DFT results

Cu₃AgPb₂Te₆ in P1 by DFT (PBEsol) → mass density 6.824 g cm⁻³, mean NN distance 2.616 Å, lattice constant a 7.562 Å, b 7.566 Å, c-axis lattice parameter 7.648 Å, avg. distance from Cu to its 4 NNs 2.538 Å
Pt₅PdTe₁₂ in C2/m by r2SCAN+D3(BJ) → mass density 9.293 g cm⁻³, mean NN distance 2.687 Å, lattice constant a 6.916 Å, b 11.99 Å, c-axis lattice parameter 11.49 Å, β angle of the conventional unit cell 101.5 deg